Relaxed structures from a DFT study of interstitial Li at the perfect screw dislocation in SiC (F-43m)

They can include metastable forms and reference structures, such as a clean host or a free molecule. Learned potentials proposed many of the starting structures, and made any amorphous part.

The defect in the dipole's cell (C288LiSi288, charge +2), relaxed in r2SCAN:
577
Lattice="16.3671 -15.1168 1.5399 15.8743 15.1168 -1.5401 0 0 12.3218" pbc="T T T"
Si 23.151 7.879 -0.741
C 10.64 7.188 -0.568
C 21.359 7.277 -0.588
Si 10.641 5.304 -0.517
Si 12.422 7.828 -0.463
Si 19.549 10.426 -0.459
C 14.234 4.708 -0.383
C 19.581 4.759 -0.439
Si 16.008 5.357 -0.377
C 15.999 7.244 -0.41
Si 17.777 7.892 -0.439
C 12.419 9.714 -0.435
C 17.769 9.78 -0.397
Si 14.193 10.363 -0.364
Si 14.26 2.822 -0.273
C 14.174 12.25 -0.252
Si 15.937 12.909 -0.221
C 10.92 -0.391 0.049
Si 31.345 0.305 0.02
Si 23.091 0.405 0.02
C 15.881 14.795 -0.025
Si 4.422 0.37 0.069
C 19.77 -2.809 0.309
Si 10.874 -2.279 0.299
C 4.373 2.25 0.301
Si 27.707 2.79 0.341
Si 21.542 -2.163 0.369
C 25.924 2.13 0.45
C 9.126 -2.988 0.526
Si 6.146 2.869 0.506
Si 9.093 -4.814 0.606
C 6.142 4.756 0.585
C 23.4 -5.344 0.666
Si 24.056 5.377 0.722
C 7.282 -5.358 0.845
Si 7.936 5.339 0.817
C 7.942 7.229 0.771
C 24.062 7.25 0.751
Si 25.186 -4.745 0.908
C 22.261 4.79 0.925
Si 9.736 7.827 0.928
C 25.166 -2.814 0.982
Si 22.251 2.934 1.01
Si 20.461 7.91 0.99
C 20.459 9.799 1.037
Si 5.421 -2.135 1.145
C 8.268 -0.46 1.123
C 9.803 2.145 1.075
C 11.551 4.683 1.066
Si 13.329 5.326 1.133
Si 18.682 5.385 1.111
C 13.321 7.212 1.094
C 18.679 7.271 1.085
Si 15.099 7.86 1.131
Si 11.518 10.341 1.09
C 3.649 -2.798 1.203
Si 26.957 -2.253 1.21
C 20.493 2.252 1.211
Si 11.572 2.795 1.178
C 16.908 4.737 1.172
C 15.09 9.746 1.168
Si 16.865 10.396 1.169
C 15.162 2.194 1.304
Si 16.926 2.85 1.28
C 16.837 12.283 1.284
Si 20.479 0.361 1.449
C 26.855 -0.371 1.454
C 18.749 -0.292 1.532
Si 9.944 0.267 1.464
Si 15.221 0.308 1.509
Si 28.663 0.281 1.547
C 5.317 -0.255 1.578
C 13.471 -0.349 1.556
Si 1.753 0.339 1.551
Si 13.516 -2.235 1.749
C 15.411 -12.923 1.754
Si 17.178 -12.266 1.775
C 17.083 -2.832 1.767
Si 18.846 -2.177 1.783
C 28.61 2.162 1.822
Si 3.475 2.876 1.843
C 17.155 -10.379 1.883
Si 13.582 -9.789 1.924
Si 18.931 -9.734 1.944
Si 15.348 -7.256 1.924
C 15.336 -5.368 1.886
Si 17.111 -4.72 1.884
C 11.753 -2.885 1.855
C 11.797 -10.435 1.991
C 13.568 -7.902 1.96
C 18.926 -7.845 1.97
C 20.706 -5.317 2.016
Si 11.764 -4.769 1.962
C 22.506 -2.792 2.048
Si 8.178 -2.247 2.013
Si 9.986 -7.276 2.13
Si 20.708 -7.209 2.066
C 9.985 -5.401 2.127
Si 22.497 -4.698 2.145
Si 6.996 0.446 2.106
C 7.052 2.309 2.099
Si 24.981 2.817 2.127
C 24.979 4.704 2.175
Si 23.152 7.89 2.343
Si 6.375 -4.691 2.448
C 8.857 4.697 2.429
C 26.105 -5.408 2.464
C 6.383 -2.791 2.543
Si 23.112 0.45 2.508
C 23.174 2.312 2.499
Si 8.856 2.805 2.496
Si 21.358 5.401 2.509
C 10.636 7.205 2.512
C 21.361 7.281 2.497
Si 24.302 -2.254 2.574
C 19.581 4.763 2.643
Si 10.643 5.315 2.562
Si 12.42 7.835 2.616
Si 17.776 7.889 2.642
C 12.412 9.722 2.644
Si 19.548 10.42 2.622
C 27.875 -2.888 2.734
C 14.23 4.702 2.698
Si 16.006 5.354 2.704
C 15.998 7.241 2.67
C 17.768 9.776 2.683
Si 14.189 10.367 2.715
Si 2.728 -2.175 2.808
Si 29.641 -2.238 2.842
C 12.479 2.16 2.78
C 17.828 2.227 2.839
Si 14.252 2.815 2.809
Si 19.59 2.881 2.75
C 14.165 12.255 2.828
Si 15.931 12.91 2.86
C 29.596 -0.351 3.036
C 21.435 -0.256 3.013
Si 12.53 0.279 3.046
Si 17.865 0.34 3.037
C 10.728 -0.374 3.134
C 2.63 -0.292 3.059
C 16.122 -0.32 3.075
Si 26.073 0.269 3.127
Si 31.349 0.307 3.083
Si 4.365 0.361 3.142
C 15.869 14.797 3.06
C 18.076 -12.891 3.294
Si 14.509 -12.299 3.33
C 14.418 -2.864 3.304
Si 16.179 -2.207 3.273
C 14.48 -10.411 3.439
Si 16.257 -9.761 3.433
Si 14.438 -4.75 3.418
C 19.77 -2.798 3.388
Si 10.831 -2.25 3.379
Si 21.54 -2.14 3.445
C 4.371 2.251 3.382
Si 27.701 2.799 3.424
C 19.828 -10.357 3.491
C 16.246 -7.872 3.465
Si 12.671 -7.282 3.519
Si 18.025 -7.227 3.493
C 12.665 -5.398 3.487
C 18.016 -5.337 3.45
Si 19.796 -4.693 3.512
C 24.396 -0.464 3.463
C 25.928 2.145 3.533
Si 10.897 -9.8 3.579
Si 21.607 -9.727 3.63
C 10.89 -7.921 3.622
C 21.607 -7.845 3.638
C 9.043 -2.817 3.603
Si 6.135 2.924 3.597
C 23.405 -5.364 3.746
Si 9.063 -4.738 3.684
C 6.138 4.784 3.672
Si 23.398 -7.249 3.797
Si 24.056 5.348 3.786
C 24.061 7.234 3.823
C 7.277 -5.338 3.929
Si 7.939 5.344 3.899
C 7.943 7.231 3.854
Si 25.215 -4.822 3.985
C 22.261 4.759 4.012
Si 9.736 7.826 4.026
C 25.248 -2.993 4.06
Si 22.259 2.878 4.089
C 11.545 4.674 4.146
Si 20.456 7.907 4.072
C 20.451 9.791 4.12
Si 5.422 -2.156 4.224
C 9.783 2.117 4.177
Si 13.326 5.322 4.213
Si 18.68 5.384 4.192
C 13.319 7.21 4.172
C 18.676 7.268 4.166
Si 15.098 7.859 4.21
C 15.09 9.747 4.246
Si 11.518 10.335 4.182
Si 16.866 10.398 4.248
C 3.649 -2.809 4.282
Si 26.999 -2.284 4.29
C 20.49 2.25 4.292
Si 11.562 2.78 4.266
C 16.906 4.736 4.252
C 15.161 2.193 4.381
Si 16.925 2.851 4.358
C 16.84 12.286 4.362
C 27.045 -0.394 4.539
Si 20.525 0.37 4.513
C 13.467 -0.354 4.604
C 5.258 -0.29 4.635
C 18.771 -0.286 4.605
Si 1.751 0.339 4.642
Si 15.215 0.306 4.571
Si 28.742 0.277 4.629
Si 6.977 0.419 4.625
Si 9.897 0.242 4.722
C 15.413 -12.923 4.833
Si 13.51 -2.24 4.817
Si 17.179 -12.268 4.855
C 11.747 -2.894 4.911
C 17.084 -2.83 4.85
Si 18.848 -2.172 4.863
C 28.621 2.162 4.898
Si 3.474 2.875 4.927
C 17.155 -10.381 4.963
Si 13.58 -9.788 5.005
Si 18.931 -9.736 5.024
C 13.569 -7.901 5.043
C 18.924 -7.849 5.05
Si 15.347 -7.255 5.006
C 15.336 -5.368 4.968
Si 11.76 -4.776 5.03
Si 17.111 -4.72 4.966
C 11.799 -10.432 5.074
Si 20.706 -7.217 5.144
C 20.699 -5.329 5.094
C 22.487 -2.824 5.105
C 24.385 -0.476 5.13
Si 9.981 -7.285 5.19
C 9.98 -5.407 5.175
Si 22.487 -4.716 5.217
C 7.041 2.241 5.157
Si 24.961 2.802 5.185
Si 8.172 -2.299 5.27
C 24.968 4.693 5.253
Si 23.15 7.873 5.42
Si 6.364 -4.706 5.538
Si 24.294 -2.309 5.476
C 8.848 4.689 5.508
C 26.104 -5.411 5.576
C 6.364 -2.819 5.646
C 8.261 -0.47 5.61
C 23.16 2.241 5.594
Si 8.836 2.797 5.574
Si 10.641 5.304 5.644
Si 21.356 5.395 5.579
C 10.64 7.187 5.593
C 21.359 7.273 5.575
C 19.579 4.759 5.724
Si 12.422 7.828 5.698
Si 17.777 7.891 5.723
C 12.419 9.713 5.725
Si 19.549 10.426 5.703
C 27.874 -2.898 5.837
Si 19.587 2.877 5.827
C 14.234 4.707 5.779
Si 16.008 5.357 5.784
C 15.999 7.244 5.751
C 17.769 9.78 5.764
Si 14.193 10.363 5.796
Si 2.733 -2.17 5.887
Si 29.639 -2.242 5.934
C 12.497 2.164 5.862
C 17.824 2.225 5.919
Si 14.259 2.821 5.888
C 14.174 12.249 5.908
Si 15.937 12.908 5.939
Si 26.025 0.239 6.022
C 29.596 -0.356 6.146
C 2.66 -0.286 6.144
C 21.364 -0.294 6.102
Si 12.613 0.279 6.124
Si 17.858 0.338 6.106
Si 23.078 0.414 6.066
C 15.881 14.795 6.136
C 10.92 -0.392 6.21
C 16.106 -0.32 6.152
Si 31.346 0.305 6.18
Si 4.422 0.369 6.23
C 18.074 -12.891 6.377
Si 14.512 -12.296 6.409
C 14.407 -2.861 6.384
Si 16.171 -2.207 6.351
C 14.482 -10.41 6.519
Si 16.257 -9.761 6.513
C 16.246 -7.874 6.545
C 18.014 -5.341 6.531
Si 14.432 -4.749 6.498
C 19.766 -2.812 6.469
Si 10.873 -2.28 6.46
Si 21.536 -2.166 6.52
C 4.373 2.249 6.462
Si 27.69 2.782 6.491
C 19.827 -10.356 6.574
Si 12.665 -7.281 6.599
Si 18.024 -7.23 6.574
C 12.656 -5.394 6.568
Si 19.793 -4.702 6.591
C 25.904 2.114 6.582
Si 10.887 -9.802 6.656
Si 21.606 -9.721 6.721
C 10.879 -7.913 6.703
C 21.608 -7.838 6.723
C 9.125 -2.989 6.688
Si 6.146 2.868 6.667
C 6.142 4.755 6.746
C 23.401 -5.349 6.826
Si 9.092 -4.817 6.767
Si 23.401 -7.242 6.879
Si 24.06 5.348 6.862
C 7.942 7.228 6.932
C 24.063 7.232 6.906
C 7.282 -5.361 7.007
Si 7.936 5.338 6.978
Si 25.188 -4.753 7.067
C 25.17 -2.827 7.141
C 22.26 4.774 7.089
Si 9.736 7.825 7.089
C 9.803 2.144 7.236
Si 22.252 2.914 7.16
C 11.551 4.683 7.227
C 18.678 7.27 7.246
Si 20.46 7.909 7.15
C 20.458 9.799 7.198
Si 5.42 -2.135 7.307
C 8.268 -0.461 7.284
Si 11.572 2.795 7.34
C 16.907 4.736 7.334
Si 13.329 5.326 7.294
Si 18.681 5.384 7.272
C 13.321 7.212 7.255
Si 15.099 7.859 7.292
C 15.089 9.746 7.329
Si 11.519 10.338 7.252
Si 16.864 10.396 7.33
C 3.649 -2.798 7.365
Si 26.962 -2.264 7.367
C 20.489 2.246 7.372
Si 16.926 2.85 7.441
C 16.837 12.283 7.446
C 15.162 2.193 7.466
C 26.865 -0.383 7.601
Si 9.944 0.266 7.625
Si 20.461 0.355 7.595
C 13.47 -0.351 7.718
C 5.317 -0.255 7.74
C 18.737 -0.297 7.688
Si 1.753 0.339 7.712
Si 15.22 0.307 7.671
Si 28.669 0.278 7.702
C 15.409 -12.924 7.916
Si 17.177 -12.267 7.937
C 17.079 -2.835 7.928
Si 13.515 -2.237 7.91
Si 18.842 -2.182 7.943
C 17.154 -10.38 8.044
C 15.333 -5.371 8.046
Si 17.108 -4.723 8.045
C 11.752 -2.888 8.016
C 28.597 2.159 7.98
Si 3.475 2.875 8.005
C 11.79 -10.443 8.15
Si 13.575 -9.794 8.083
Si 18.93 -9.735 8.105
C 13.565 -7.906 8.121
C 18.925 -7.847 8.13
Si 15.345 -7.259 8.084
Si 11.762 -4.773 8.123
Si 20.707 -7.211 8.227
C 20.704 -5.32 8.177
C 22.506 -2.8 8.207
Si 8.178 -2.248 8.174
Si 24.988 2.806 8.245
Si 9.983 -7.285 8.288
C 9.983 -5.407 8.287
Si 22.496 -4.705 8.305
Si 6.996 0.445 8.268
C 7.052 2.309 8.26
C 24.975 4.691 8.333
Si 23.07 0.358 8.508
Si 23.154 7.884 8.497
C 26.105 -5.411 8.627
Si 6.375 -4.693 8.608
C 8.857 4.697 8.59
C 6.383 -2.792 8.704
Si 24.304 -2.284 8.724
C 23.172 2.257 8.657
Si 8.857 2.805 8.657
Si 10.643 5.314 8.724
Si 21.358 5.399 8.662
C 10.636 7.205 8.675
C 21.362 7.278 8.657
C 19.582 4.76 8.805
C 15.998 7.241 8.831
Si 12.419 7.834 8.778
Si 17.776 7.889 8.803
C 12.412 9.722 8.807
C 17.768 9.776 8.844
Si 19.547 10.42 8.782
C 27.876 -2.892 8.896
C 12.479 2.16 8.942
Si 19.589 2.877 8.908
C 14.23 4.702 8.859
Si 16.005 5.354 8.865
Si 14.189 10.367 8.877
Si 2.728 -2.175 8.969
Si 29.643 -2.24 9.003
C 17.828 2.225 9.001
Si 14.252 2.814 8.97
C 14.164 12.255 8.99
Si 15.931 12.91 9.022
C 29.596 -0.352 9.196
C 2.63 -0.292 9.22
C 16.124 -0.322 9.238
C 21.422 -0.276 9.154
Si 12.53 0.279 9.208
Si 17.867 0.338 9.2
Si 31.35 0.306 9.243
C 15.868 14.797 9.221
C 10.729 -0.375 9.295
Si 26.109 0.232 9.259
Si 4.365 0.361 9.303
Si 16.179 -2.209 9.434
C 18.076 -12.891 9.455
Si 14.502 -12.301 9.489
C 14.417 -2.865 9.466
C 19.765 -2.806 9.548
Si 10.831 -2.251 9.54
C 4.371 2.251 9.543
C 14.475 -10.413 9.599
Si 16.254 -9.763 9.593
C 16.244 -7.874 9.626
C 12.664 -5.4 9.648
C 18.014 -5.34 9.611
Si 14.437 -4.752 9.579
Si 21.532 -2.153 9.602
C 24.397 -0.493 9.552
Si 27.698 2.795 9.587
C 19.827 -10.357 9.652
Si 10.894 -9.806 9.735
Si 12.669 -7.284 9.679
Si 18.023 -7.229 9.654
Si 19.793 -4.698 9.672
C 25.915 2.14 9.69
Si 21.607 -9.727 9.791
C 10.887 -7.926 9.783
C 21.606 -7.845 9.799
Si 9.063 -4.74 9.843
C 9.043 -2.818 9.763
Si 6.135 2.924 9.758
C 6.138 4.784 9.833
C 23.404 -5.364 9.908
Si 24.058 5.355 9.938
Si 23.398 -7.25 9.958
C 7.943 7.232 10.015
C 24.062 7.236 9.981
C 7.278 -5.343 10.087
Si 25.216 -4.826 10.149
Si 7.939 5.345 10.06
C 25.248 -2.994 10.222
Li 24.101 1.287 10.247
Si 22.236 2.894 10.249
C 22.266 4.761 10.169
Si 9.736 7.827 10.188
Si 20.456 7.908 10.231
C 9.783 2.117 10.338
C 11.545 4.674 10.307
C 13.319 7.21 10.334
C 18.676 7.268 10.326
C 20.452 9.791 10.28
Si 11.518 10.335 10.346
C 3.649 -2.809 10.443
Si 5.422 -2.156 10.385
Si 11.562 2.78 10.427
C 16.907 4.736 10.413
Si 13.326 5.322 10.374
Si 18.68 5.383 10.352
Si 15.098 7.859 10.371
C 15.09 9.747 10.407
Si 16.866 10.398 10.409
Si 27.003 -2.293 10.454
C 15.162 2.193 10.543
C 20.491 2.247 10.455
Si 16.926 2.85 10.52
C 16.84 12.286 10.523
C 27.047 -0.399 10.7
Si 15.217 0.306 10.733
Si 20.543 0.364 10.675
C 13.469 -0.353 10.766
C 5.258 -0.29 10.796
C 18.783 -0.287 10.767
Si 1.75 0.339 10.803
Si 28.746 0.275 10.791
Si 6.977 0.419 10.786
Si 9.897 0.242 10.882
C 15.41 -12.924 10.992
Si 17.177 -12.268 11.015
C 17.086 -2.83 11.012
Si 13.511 -2.239 10.978
Si 18.851 -2.173 11.025
C 17.154 -10.381 11.124
C 15.336 -5.368 11.129
Si 17.112 -4.72 11.127
C 11.748 -2.893 11.072
C 28.619 2.16 11.06
Si 3.474 2.876 11.088
C 11.794 -10.434 11.237
Si 13.579 -9.789 11.166
Si 18.931 -9.736 11.185
C 13.568 -7.902 11.204
C 18.923 -7.849 11.21
Si 15.347 -7.256 11.166
Si 11.761 -4.775 11.191
Si 9.984 -7.282 11.349
Si 20.706 -7.217 11.306
C 9.981 -5.405 11.335
C 20.699 -5.328 11.255
C 22.486 -2.82 11.267
C 24.379 -0.466 11.312
C 7.041 2.241 11.318
Si 22.487 -4.714 11.378
Si 8.172 -2.299 11.43
Si 25.002 2.92 11.448
C 24.976 4.756 11.431
Si 24.292 -2.306 11.637
C 26.103 -5.409 11.739
Si 6.365 -4.706 11.696
Si 8.836 2.797 11.735
C 8.848 4.69 11.669
Si 21.355 5.403 11.74
C 6.365 -2.82 11.805
C 8.261 -0.47 11.77
C 23.18 2.258 11.761
C 27.873 -2.897 12.002
Si 2.733 -2.17 12.048
C 12.497 2.164 12.023
Si 19.588 2.877 11.991
Si 29.638 -2.242 12.097
C 17.826 2.225 12.08
Si 26.038 0.25 12.193
C 29.594 -0.355 12.31
C 2.66 -0.286 12.305
C 16.113 -0.319 12.313
C 21.378 -0.288 12.278
Si 12.613 0.279 12.285
Si 17.868 0.339 12.27
C 18.074 -12.891 12.537
C 14.41 -2.858 12.545
Si 16.174 -2.205 12.513
Si 14.513 -12.295 12.57
C 14.482 -10.41 12.68
C 19.828 -10.355 12.734
Si 16.258 -9.76 12.673
C 16.247 -7.873 12.706
Si 18.025 -7.228 12.734
C 12.659 -5.388 12.729
C 18.016 -5.34 12.692
Si 14.435 -4.746 12.659
Si 10.905 -9.777 12.821
Si 12.671 -7.272 12.76
Si 19.795 -4.699 12.753
Si 21.607 -9.719 12.882
C 10.886 -7.898 12.864
C 21.608 -7.836 12.884
Si 23.401 -7.239 13.041
